When the (101) surface of Bi2O2Se (I4/mmm, no. 139) (11.2 Å thin film) is calculated with MACE-MPA-0+D3(BJ) (machine-learned potential), the surface formation energy is 0.7 J m⁻².

In the lab, CoFe (phase not stated) shows a density of 8031 kg/m³. We ran DFT-PBEsol on CoFe (Cmmm) and found that its unit cell dimension a is 2.777 Å, its b-axis lattice constant is 3.980 Å, its c-axis length is 3.938 Å, its density ρ is 8.755 g/cm^3, its average nearest-neighbor distance is 2.410 Å and its shortest interatomic distance is 2.410 Å.

When the (11-20) surface of GaAlAs2 (P3m1) (8.0 Å film) is calculated with DFT-PBEsol, the electron affinity is 3.9 eV.

When BaSnS2 (P21/c, no. 14) is calculated with DFT-PBEsol, the E_f is -1.3 eV per atom.